First-principles data

We ran r2SCAN ΔSCF on r2SCAN+rVV10 geometries on an I atom (bonded to C, and to 3 Ru of the surface) of intact adsorbed EtI on clean Ru(0001) surface (0.99 nm⁻² coverage) (remark: not checked against measurements; at best metastable, as a reacted form is lower) and found that its core-level I 3d5/2 binding-energy shift (relative to I bonded to C in gaseous EtI, after adding the adsorbate-free surface's work function) is -0.62 eV, its initial-state part of the I 3d5/2 shift (relative to I bonded to C in gaseous EtI, after adding the adsorbate-free surface's work function) is 2.71 eV and its final-state (screening) part of the I 3d5/2 shift (relative to I bonded to C in gaseous EtI, after adding the adsorbate-free surface's work function) is -3.33 eV.
When an I atom (in a molecule with no bond to the surface; accepting 2 H bonds from O) of intact adsorbed SiH2I2 on amorphous Al$_{2}$O$_{3}$ surface with OH at an areal density of 7.2 nm⁻² (0.90 nm⁻² coverage) is calculated with PBEsol ΔSCF on r2SCAN+rVV10 geometries (remark: not checked against measurements; one small patch, and a learned potential made the glass; the surface is metastable, as it has a lower form; partly dissociated, with a bond stretched by over 18%; a bond of the surface opens), the chemical shift ΔE$_{b}$ of the iodine 3d5/2 binding energy relative to iodine bonded to silicon in SiH$_{2}$I$_{2}$ vapour is -2.88 eV.
We ran PBEsol ΔSCF on r2SCAN+rVV10 geometries on an I atom (bonded to Hf; I-Hf 2.69 Å; one of 2 alike) of intact adsorbed HfI4 on amorphous SiO$_{2}$ surface with OH at an areal density of 4.1 nm⁻² (0.69 nm⁻² coverage) (remark: not checked against measurements; one small patch, and a learned potential made the glass; the surface is metastable, as it has a lower form) and found that its chemical shift ΔE$_{b}$ of the iodine 3d5/2 binding energy relative to iodine bonded to hafnium in HfI$_{4}$ vapour is -1.59 eV.